DFT results

Formula, System, Functional, Co 4s weight in the excess-electron MO of the relaxed anion [%], Co 3d weight in the excess-electron MO of the relaxed anion [%], Excess-electron MO fraction outside the free atoms' occupied AO shells (optimized anion) [%], "r_rms (added-electron orbital, anion at its optimized geometry) [Å]"
gaseous Co(NMe2), name: (dimethylamido)cobalt, ωB97M-V//ωB97X-D3(BJ), 65, 27, 5, 1.9